DFT results

- LaGa<sub>2</sub>, (11-20)-oriented film, roughly 8 angstroms thick: GGA-PBE (remark: doubtful: the cell isn't fully relaxed) work function Φ 3.86 eV
- layered lithium cobaltate, (11-20) slab, 7.0 Å thick: GGA-PBEsol mean nearest-neighbour distance 1.896 Å, slab thickness d between the centres of the outermost atoms 5.478 Å, shortest interatomic distance 1.841 Å
- Si2GeSn in R3m, (11-20) surface, 6.2 Å film, hydrogen-capped: GGA-PBE computed min. direct gap 1.505 eV
- HfSnSi<sub>2</sub>O<sub>8</sub> in #119: GGA-PBE unit cell dimension a 6.605 Å, unit-cell edge length c 6.051 Å
- Pt2HgTe3 in P-3m1: GGA-PBEsol average DOS within approximately ±0.4 eV of the Fermi level 0.260 states/eV per atom
- GeSi3O8 in P-4, Ga substituting for Si (site 2 of 2), 1 in 6: GGA-PBEsol net spin magnetization integrated over the cell 1 μB, maximum spin magnetic moment on a single atom 0.410 μB
- InGaPSb in #156, neutral Sb<sub>In</sub> (site 1 of 3), 36-atom supercell: GGA-PBE average displacement of first-nearest-neighbor atoms away from the defect site 0.119 Å, maximum atomic displacement in the host lattice 0.158 Å
- beta-Ge3N4 in P63/m, (0001) surface, 4.6 Å film: GGA-PBE (remark: doubtful: it includes the strain energy of another functional's geometry) surface energy σ 2.02 J m-2